crystal	system	method	remark	nuclear quadrupole coupling constant C_Q of ⁷¹Ga [MHz]
amorphous InGaZnO4 cooled from the melt at 270 K/ps	Ga atom (bonded to 4 O; 3.80 Å from the defect) at an O vacancy (charge 0; the missing O was bonded to 2 In, 1 Ga and 1 Zn; nearest metals Ga at 1.6 Å, In at 1.9 Å, Zn at 2.0 Å, In at 2.3 Å and In at 3.6 Å)	LAK on r2SCAN geometries	such values missed their lab check; a learned potential made the glass	12.3